DFT results

reaction Ir(C2H4)2(acac)* → Ir(C2H4)(acac)* + C2H4* on Ir(211) precovered with 7.7 O per nm², 1.82 nm² cell, acac: acetylacetonate / harmonic transition-state theory on RPBE//rev-vdW-DF2 (remark: DFT didn't follow the whole path; may be too fast, as any rise to the separated fragments isn't counted) / log10 of the unblocked reaction probability per gas-surface encounter at 300 °C (no blocking by the layer) -17.7